First-principles data

bare Ru(0001), inhibitor layer of 1,2-ethanedithiol (bound by ethanedithiol → C2H5S2* + ½ H2), 1.57 nm² cell by optB88-vdW//r2SCAN+rVV10 (remark: r2SCAN+rVV10 missed its lab check on layers' densities and losses) => reaction energy per newly adsorbed molecule as the surface density rises from 0 to 0.6 molecules/nm² -3.25 eV, reaction energy per newly adsorbed molecule as the surface density rises from 0.6 to 1.3 molecules/nm² -3.00 eV, reaction energy per newly adsorbed molecule as the surface density rises from 1.3 to 1.9 molecules/nm² -2.87 eV, reaction energy per newly adsorbed molecule as the surface density rises from 1.9 to 2.5 molecules/nm² -2.83 eV, reaction energy per newly adsorbed molecule as the surface density rises from 2.5 to 3.2 molecules/nm² -2.73 eV, reaction energy per newly adsorbed molecule as the surface density rises from 3.2 to 3.8 molecules/nm² -1.81 eV
a 6-atom Ru cluster on Mo(110), unreacted with the surface by RPBE (remark: the same calculation in r2SCAN+rVV10 missed its lab check) => energy of the heaped or upright form less the flat-lying form 1.76 eV